Calculated properties

Calculations on cubic scandium oxide (Ia-3, No. 206) with r2SCAN yield a net magnetic moment μ of 0.0 Bohr magnetons per atom.
Calculations on half-Heusler MnPdSb (F-43m) with PBE yield a net magnetic moment μ of 1.4 Bohr magnetons per atom. In the lab, MnPdSb (F-43m) shows a saturation moment per atom of 1.32 μB (C1b).
With HSE06+D3, we obtain for LaYO2I2 (P21/m, No. 11) a net magnetic moment μ of 0.0 Bohr magnetons per atom.
Calculations on CdI2-type titanium dibromide (P-3m1, No. 164) with HSE06+D3 yield a net magnetic moment μ of 0.0 Bohr magnetons per atom.
Calculations on Cs2InGaCl6 (Fm-3m, No. 225) with r²SCAN+rVV10 yield a net magnetic moment μ of 0.0 Bohr magnetons per atom.
With r2SCAN, we obtain for Ra2SI2 (P-3m1, No. 164) a net magnetic moment μ of 0.0 Bohr magnetons per atom.
Calculations on MoBe2B (R-3m) with PBE yield a net magnetic moment μ of 0.0 Bohr magnetons per atom.
With r2SCAN, we obtain for iron oxyhydroxide (R-3m, No. 166) a net magnetic moment μ of 0.0 Bohr magnetons per atom.
Calculations on La2PdTe3 (P3m1, No. 156) with PBE yield a net magnetic moment μ of 0.0 Bohr magnetons per atom.
Calculations on Mg2SiN3 (Cmc21, No. 36) with r2SCAN yield a net magnetic moment μ of 0.2 Bohr magnetons per atom.
Calculations on KTiCl3 (C2/c) with r²SCAN+U+rVV10 yield a net magnetic moment μ of 0.0 Bohr magnetons per atom.
With r2SCAN, we obtain for Sr2ZnUO6 (P21/c, No. 14) a net magnetic moment μ of 0.0 Bohr magnetons per atom.
Calculations on Sr2ScRuO6 (P21/m, No. 11) with r2SCAN yield a net magnetic moment μ of 0.0 Bohr magnetons per atom.
With r2SCAN, we obtain for Y2CuSi3 (P6/mmm, No. 191) a net magnetic moment μ of 0.0 Bohr magnetons per atom.
Calculations on HgPdS2 (C2/m, No. 12) with r²SCAN+rVV10 yield a net magnetic moment μ of 0.0 Bohr magnetons per atom.
With r²SCAN+U, we obtain for CsCuCoF7 (Pc) a net magnetic moment μ of 0.0 Bohr magnetons per atom.